crystal; symmetry; theory; calculated band gap E_g [eV]
C12H6N2O2S2; P2_1/c; HSE06+D3(BJ); 1.63